| Formula | Symmetry | Case | Method | Remark | r2SCAN-calculated ΔΔE_ads(N − O) [eV] |
|---|---|---|---|---|---|
| AlMoGe | Fdd2 | slab: large | r²SCAN | +0.54 eV and +0.44 eV on other faces | 0.133 |